Computed values

* Mg6Sb3As (R-3m, #166): PET-OMat-S (machine-learned potential) (remark: doubtful: the cell and its end members may not have kept one structure) Mg3As2–Mg3Sb2 mixing energy (Pn-3m endmembers as reference) 0.770 meV/atom